Calculated properties

## CuSO₃ [C2/m, #12], neutral interstitial Cu (Cuᵢ), 30-atom host supercell
HSE06+D3(BJ) results
remark: doubtful: the run may have ended in a false, metastable or unconverged electronic or spin state
calculated widest gap near the Fermi level: 1.790 eV
calculated gap between filled and empty levels: 0.000 eV
net spin moment of the cell: 0.001 μB
largest spin moment on one atom: 0.657 μB

## Mg₂SiO₄ [Cmc2₁, #36]
HISS results
calculated widest gap near the Fermi level: 8.261 eV
calculated gap between filled and empty levels: 8.261 eV
measured: Mg2SiO4 (forsterite, Pnma): band gap = 7.8 eV